Ge2TeSe, two-dimensional structure
functional: SCAN
remark: doubtful: it includes the strain energy of another functional's geometry
alloy formation energy referenced to the corresponding GeSe and GeTe sheets: 6.644 meV/atom